Crystal; System; Theory; Remark; Areal density of contacts from the film's O to the electrode's Ru [per nm²]; Shortest length of contacts from the film's O to the electrode's Ru [Å]; Mean length of contacts from the film's O to the electrode's Ru [Å]; Areal density of contacts from the film's Zr to the electrode's Ru [per nm²]; Shortest length of contacts from the film's Zr to the electrode's Ru [Å]; Mean length of contacts from the film's Zr to the electrode's Ru [Å]
short-circuited Ru(0001)/Pca2_1-Hf₀.₅Zr₀.₅O₂(111)/Ru(0001) heterostructure; 6 cation planes thick, ordered alloy, hcp Ru strained to fit the film, abrupt single-domain model, polarization counted from cubic fluorite, with 1/4 O removed for each outermost cation at its top interface, polarized away from the top interface, at the interface that the polarization points away from; r2SCAN+rVV10; not checked against measurements; 8.8; 2.06; 2.20; 17.7; 2.86; 3.32